Simulation summary

With r²SCAN, we obtain for crystalline W3ZrN4 on top of Al2O3, with 2 O/nm² at the interface (remark: a learned potential made the glass; this method failed its lab check) an effective metal work function of 5.356 eV. With r²SCAN+rVV10, we obtain for Fm-3m Co(111)/P6_3/m Si3N4(0001) a shortest interatomic distance across the interface of 1.93 angstrom and an interface dipole of -0.22 eV.